DFT results

When orthorhombic As3Sb (space group Fdd2) is calculated with revTPSS (remark: doubtful: it includes the strain energy of another functional's geometry), the ΔE_mix vs. Imma Sb and Imma As is 4.359 meV/atom.